First-principles data

Formula, Case, Theory, Remark, Harmonic O-H stretch wavenumber [cm-1], O-H bond length [Å], Bader charge of H [e]
interstitial H in amorphous InGaZnO4 of low density (5.53 g/cm³), "charge +1, as a hydroxyl whose O is bonded to Zn at 2.09 Å, Ga at 2.11 Å, In at 2.15 Å, with the next O 1.74 Å from H", r²SCAN, a learned potential made the glass; this method's wavenumbers just missed their lab check, 3206, 0.993, 0.63